Calculated properties

## BiPbSbZn [R3m, #160], (10-11)-oriented surface
r2SCAN+rVV10 results
remark: perhaps lowered by a distortion
E_surf: 0.52 J/m^2

## Ni15Si24Ta [P3m1, #156], (0001)-oriented surface, no spin
r²SCAN results
E_surf: 1.68 J/m^2

## Cu5Pd5Sm2 [Cmmm, #65], (101)-oriented surface
r²SCAN results
E_surf: 1.42 J/m^2

## O6RhSr2Ta [I4/m, #87], (110)-oriented surface
r²SCAN results
E_surf: 1.42 J/m^2